According to BLYP, RbCl in P63/mmc, #194 has a total energy with respect to the NaCl-type structure of 31.23 meV atom⁻¹.
At the RPA@r²SCAN level, SrO in P63/mmc (started as wurtzite) shows a total energy with respect to the NaCl-type structure of 96.80 meV atom⁻¹.
At the r2SCAN meta-GGA level, NiAs-type BaO in P63/mmc (started as P63/mmc) shows a total energy with respect to the NaCl-type structure of 15.06 meV atom⁻¹.
At the r2SCAN meta-GGA level, B2 RbI shows a total energy with respect to the NaCl-type structure of 27.53 meV atom⁻¹.
According to HSE06 hybrid DFT, SrTe in P63/mmc, #194 (remark: doubtful: it includes the strain energy of another functional's geometry) has a total energy with respect to the NaCl-type structure of 59.84 meV atom⁻¹.
According to rigid-ion Morse (force field), MgO in R-3m, #166 has a total energy with respect to the NaCl-type structure of 54.15 meV atom⁻¹.
According to MS2, rhombohedral SnTe has a total energy with respect to the NaCl-type structure of 0.00 meV atom⁻¹.
At the SCAN level, CsCl-type CaO shows a total energy with respect to the NaCl-type structure of 477.0 meV atom⁻¹.